| Compound | Case | Method | Remark | Fragmentation energy at 0 K [eV] |
|---|---|---|---|---|
| gas-phase bond cleavage in TiCl3I⁻ yielding TiCl2I + Cl⁻ | - | ωB97M-V//ωB97X-D3(BJ) | not checked against measurements; unsure, as CCSD(T) disagrees | 3.27 |
| the gas-phase dissociation Mo(OEt)⁺ → Mo⁺ + OEt | - | ωB97M-V//ωB97X-D3(BJ) | not checked against measurements; a structure keeps a stray imaginary mode | 2.89 |
| breakup of the free negative ion CoOI⁻ into CoO⁻ and I fragments | - | ωB97M-V//ωB97X-D3(BJ) | not checked against measurements; a ground state's spin is unsure | 4.13 |
| reaction ScOF⁺(g) → ScF(g) + O⁺(g) | - | ωB97M-V//ωB97X-D3(BJ) | not checked against measurements; spin-contaminated | 11.09 |
| the gas-phase dissociation PhOMe⁺ → C7H7O (SMILES [CH2]Oc1ccccc1) + H⁺ | parent molecule: anisole | ωB97M-V//ωB97X-D3(BJ) | not checked against measurements | 9.50 |
| breakup of the free negative ion Te(SiH3)Cl⁻ into Te(SiH3)⁻ and Cl fragments | - | ωB97M-V//ωB97X-D3(BJ) | not checked against measurements | 2.06 |
| the gas-phase dissociation Zn(allyl)Cl⁻ → ZnCl⁻ + allyl | - | ωB97M-V//ωB97X-D3(BJ) | not checked against measurements | 0.79 |
| breakup of the free negative ion RuBr3⁻ into RuBr2⁻ and Br fragments | - | ωB97M-V//ωB97X-D3(BJ) | not checked against measurements | 2.82 |
| the gas-phase dissociation GaCl(OH)⁻ → GaCl⁻ + OH | - | ωB97M-V//ωB97X-D3(BJ) | not checked against measurements | 4.54 |
| gas-phase dissociation SbEt⁺ → Sb⁺ + C2H5 | - | ωB97M-V//ωB97X-D3(BJ) | not checked against measurements; an atom's spin-orbit lowering may be too small | 2.77 |
| the gas-phase dissociation MnCl(CO)4⁺ → MnCl(CO)3 + CO⁺ | - | ωB97M-V//ωB97X-D3(BJ) | not checked against measurements; far from the other functionals | 7.82 |
| the gas-phase dissociation Nb(NtBu)F3⁻ → Nb(NtBu)F2⁻ + F | - | ωB97M-V//ωB97X-D3(BJ) | not checked against measurements | 5.74 |